Computed values

Compound, Space group, Method, Result
K₂CdSb(SH)S₃, "P1̄, no. 2", r2SCAN+rVV10, V_zz(Cd) 5.06 ×10²¹ V/m²; (V_xx − V_yy)/V_zz at the Cd site 0.39; V_zz(Sb) -27.8 ×10²¹ V/m²; (V_xx − V_yy)/V_zz at the Sb site 0.04; magnitude of the Sb quadrupole coupling constant 366 MHz; highest pure quadrupole resonance frequency of antimony 110 MHz
YSc₃Rh₄, "R3̄m, no. 166", r2SCAN, V_zz(Y) 0.41 ×10²¹ V/m²; (V_xx − V_yy)/V_zz at the Y site 0.00